DFT results

compound  system  functional  remark  base-10 logarithm of the per-site net rate in s⁻¹ at 150 °C, assuming no competing reactions  base-10 logarithm of the per-site net rate in s⁻¹ at 250 °C, assuming no competing reactions  base-10 logarithm of the per-site net rate in s⁻¹ at 350 °C, assuming no competing reactions  base-10 logarithm of the per-site net rate in s⁻¹ at 450 °C, assuming no competing reactions
a-HfO2 with 6.7 F/nm²  reaction Hf(NMe2)4 → Hf(NMe2)3* + NMe2* (Hf(NMe2)4 = tetrakis(dimethylamido)hafnium), 10 Pa gas pressure, 1.19 nm² cell  transition-state theory on rev-vdW-DF2//r2SCAN+rVV10  this method missed its lab check on sticking probabilities; a lower path may exist; one patch of a glass that a learned potential made; the product can fall back, so it assumes a further step that takes 1 s; the saddle may be that of another motion; the slab has a lower form  1.9  2.9  0.8  -1.8